Formula & Space group & Case & Theory & Remark & Result \\
\hline
fluorinated ZnO(10$\bar{1}$0) (wurtzite, rearranged, with F) + 1.5 adsorbed HF per nm² & - & reaction HF(g) → HF(surface, split or whole), 1.34 nm² supercell & rev-vdW-DF2//r2SCAN+rVV10 & not checked against measurements; a rebuilt layer, which a real surface needn't reach & mean reaction energy (from zero up to this coverage) -1.17 eV; mean reaction energy (from 0.7 per nm² up to this coverage) -1.18 eV \\
amorphous In-Zn oxide (In:Zn = 1:5) & - & O atom (bonded to 2 In and 2 Zn; 3.06 Å from the defect) at an O vacancy holding two H (charge +2; as one H on metal and a hydroxyl; the missing O was bonded to 3 In; nearest metals In at 2.1 Å, In at 2.2 Å, In at 2.9 Å, Zn at 3.5 Å and In at 3.6 Å) & r2SCAN & such values missed their lab check; a learned potential made the glass & quadrupole coupling C_Q of ¹⁷O -3.61 MHz; field-gradient asymmetry η 0.47 \\
complex of IrHCl₂ with SiH₃SiH₂Cl formed when IrCl₃ and Si₂H₆ exchange ligands in the gas phase & - & triplet state & ωB97X-D3(BJ) & - & Ir-Cl distance (bond that the reaction breaks) 2.70 Å; Ir-Cl Mayer bond order (bond that the reaction breaks) 0.18; Si-H distance (bond that the reaction breaks) 4.80 Å; Si-H Mayer bond order (bond that the reaction breaks) 0.00; Ir-H distance (bond that the reaction forms) 1.55 Å; Ir-H Mayer bond order (bond that the reaction forms) 0.94 \\
Cu$_2$O(100) model of the Cu native oxide, with 5.6 bridging OH sites per nm² & - & ethanol adsorbed, surface cell area 1.43 nm² & rev-vdW-DF2//r2SCAN+rVV10 & not checked against measurements & molecular adsorption energy (negative if bound) -0.67 eV \\
bare W(110) & - & reaction [C4H12NSi]* + Zr(NMe2)4 → NMe2* + [C4H12NSi]Zr(NMe2)3* (Zr(NMe2)4 = tetrakis(dimethylamido)zirconium) at a full inhibitor layer of bis(dimethylamino)dimethylsilane (bound by SiMe2(NMe2)2 → SiC4H12N* + C2H6N*; 1.3 per nm²), 1.48 nm² cell, gas at 10 Pa & transition-state theory on optB88-vdW//r2SCAN+rVV10 & not checked against measurements; from a constrained structure, not a true saddle; the final products' energy is unknown; with estimated vibrations & log10 of the net rate per site in s⁻¹, ignoring competing reactions (150 °C) -32.0; log10 of the net rate per site in s⁻¹, ignoring competing reactions (250 °C) -27.2; log10 of the net rate per site in s⁻¹, ignoring competing reactions (350 °C) -24.0 \\
tetragonal Y-Co-In compound YCoIn$_5$ & P4/mmm & r2SCAN-relaxed structure & PBEsol + Boltzmann transport with a constant relaxation time & the same calculation in r2SCAN missed its lab check on Hall coefficients for a constant mean free path & ordinary weak-field Hall coefficient at 295 K (negative if electron-like) (field along a) 1.99 ×10⁻¹⁰ m³/C; ordinary weak-field Hall coefficient at 295 K (negative if electron-like) (field along c) -3.25 ×10⁻¹⁰ m³/C; ordinary weak-field Hall coefficient at 295 K (negative if electron-like) (averaged over directions) 0.242 ×10⁻¹⁰ m³/C \\
Si(OEt)4 adsorbed on Si(111), with one H on each top Si atom & - & coverage 0.87 × 10¹⁴ cm⁻², molecular state & r2SCAN+rVV10 & - & shortest nonbonded distance from adsorbate O to surface H 2.65 Å \\
wurtzite AlN doped with 8.33% La on the cation sites, with the dopants aligned in continuous columns along the c axis & - & Al$_{44}$La$_4$N$_{48}$ supercell, zero stress, monodomain & r2SCAN+rVV10 & - & clamped-ion piezoelectric constant e33 -0.54 C/m²; internal-strain part of the piezoelectric constant e33 1.57 C/m²; clamped-ion elastic constant C33 461 GPa \\
CH$_3$C(ads) → CH$_3$(ads) + C(ads) on Al-terminated RuAl(100) & - & - & r2SCAN+rVV10//rev-vdW-DF2 & the same calculation in rev-vdW-DF2 missed its lab check & activation barrier from the adsorbed reactant 1.30 eV \\
cubic boron arsenide & F$\bar{4}$3m & Mg$_\text{i}$, each chemical potential set to the energy per atom of the pure element & rev-vdW-DF2 with HSE06 band edges & a lower state may be missing; not checked against measurements & formation energy with Fermi level in mid gap 4.61 eV; most stable charge with Fermi level in mid gap 2 e \\
amorphous HfO$_2$ with 6.7 OH/nm² & - & reaction O-H* + MoF6 → O-MoF5* + HF (with that O pulled off the surface), surface cell area 1.19 nm² & r2SCAN+rVV10 & not checked against measurements; one patch of a glass that a learned potential made; other bonds change too & reaction energy (from the separated reactants to the adsorbed products) -2.01 eV; reaction energy (from the separated reactants to the separated products) -1.24 eV; desorption energy of the gaseous product 0.77 eV \\
the gas-phase dissociative electron attachment e⁻ + SeH(OtBu) → Se(OtBu)⁻ + H & - & - & CCSD(T)//ωB97X-D3(BJ) & not checked against measurements & thermochemical threshold energy at 0 K 1.11 eV \\